* Sr4Pd8As4BiSbP2 (I4mm): MS2 (remark: doubtful: it includes the strain energy of another functional's geometry) E_mix (ref. Sr2Pd4As2SbP and Sr2Pd4As2BiP, both P4mm) 0.694 meV atom⁻¹